Simulation summary

Task: estimate the MACE-MPA-0 (machine-learned potential) result for neutral Cuᵢ in Ge₂Si₅ [Imm2] (28-site supercell, μ_Si at the Si-rich limit).
Answer: defect formation energy 1.16 eV

Task: estimate the SevenNet-l3i5 (machine-learned potential) result for neutral Oᵢ in tetragonal OSZr [P4/nmm] (24-atom supercell, elemental reference states).
Answer: defect formation energy -0.32 eV